With DFT (PBEsol), we obtain for Zn4HgCdSe2Te4 [P2, monoclinic] (remark: doubtful: the cell and its end members may not have kept one structure) a formation energy referenced to the P2 phases of CdZn2SeTe2 and HgZn2SeTe2 of 0.261 meV per atom.